Computed values

Formula  Space group  Method  Result
tetragonal F2Hg4O  I-42d  r2SCAN  r2SCAN electronic dielectric constant 5.41
FeWN2  P63/mmc  HSE06  calculated electronic band gap 0.00 eV
orthorhombic Ir3Si4V9  Pmm2  r2SCAN  maximum local magnetic moment 0.50 μB; saturation magnetic polarisation J_s 0.00 T; magnitude of the spin polarization at the Fermi level 2 %; FM stabilisation energy against the most favourable competing order -2.6 meV per magnetic atom
orthorhombic AgHgIO  I2_12_12_1  r2SCAN+D4  formation energy per atom -0.26 eV atom⁻¹